According to B2GP-PLYP-D3(BJ)//ωB97X-D3(BJ), the gas-phase dissociation InCl3(thf) → InCl2(thf) + Cl (thf: tetrahydrofuran) (remark: not checked against measurements) has a bond dissociation energy at 0 K of 3.96 eV.